Cr2Ge (Pmmn, No. 59) | r²SCAN | magnetization M 0.00 μB/atom
Rb2K4NaMg8Ga8NH2O2F48 (P1) | r²SCAN | magnetization M 0.00 μB/atom
La2Pd2O7 (Fd-3m) | r²SCAN | magnetization M 0.00 μB/atom
YMn2Ga2 (I4/mmm, No. 139) | r²SCAN | magnetization M 0.00 μB/atom
Sr2Al2O5 (P2_1/c, No. 14) | r²SCAN | magnetization M 0.00 μB/atom
rock-salt nickel monoxide | r2SCAN+U+rVV10 | magnetization M 0.00 μB/atom
Co2Ru5 (Cmcm) | r²SCAN (remark: the magnetic order is undecided) | magnetization M 0.57 μB/atom
Ga2SiS5 (P-1, No. 2) | r2SCAN+rVV10 | magnetization M 0.00 μB/atom
CrNbN (P4/nmm, No. 129) | r²SCAN | magnetization M 0.00 μB/atom
FeIn2AlO6 (P-6m2, No. 187) | r2SCAN+U (remark: the magnetic order is undecided) | magnetization M 0.17 μB/atom
Mn2Ni3Si3 (P2_1/m, No. 11) | r²SCAN (remark: the magnetic order is undecided) | magnetization M 0.41 μB/atom
SrMnRuO5 (C2, No. 5) | r²SCAN | magnetization M 0.00 μB/atom
Nb3Pd4C3 (I4/mmm) | r²SCAN | magnetization M 0.00 μB/atom
Cs2MgTe2 (Ibam, No. 72) | r2SCAN+rVV10 | magnetization M 0.00 μB/atom
AgBiTe2 (R-3m) | r2SCAN+rVV10 | magnetization M 0.00 μB/atom
alpha-cristobalite gallium orthophosphate | r²SCAN | magnetization M 0.00 μB/atom
NiFeCrO4 (Imma) | r²SCAN | magnetization M 0.00 μB/atom [lab value: NiFeCrO4 (spinel, Fd-3m): saturation moment per atom = 0.057 μB (4 K)]
Bi2PdHfSe6 (P3, No. 143) | r2SCAN+rVV10 | magnetization M 0.00 μB/atom
HfFeCu2 (P2_1, No. 4) | r²SCAN (remark: the magnetic order is undecided) | magnetization M 0.46 μB/atom
GeSi2P4 (P-42m) | r2SCAN+rVV10 | magnetization M 0.00 μB/atom
molybdenum triselenide (P2, No. 3) | r2SCAN+rVV10 | magnetization M 0.00 μB/atom
TaCoSi2 (Pnma, No. 62) | r²SCAN | magnetization M 0.11 μB/atom
Sc2GaB2 (Pmm2, No. 25) | r²SCAN | magnetization M 0.00 μB/atom
Pd2HfTaSe6 (C2/m, No. 12) | r2SCAN+rVV10 | magnetization M 0.00 μB/atom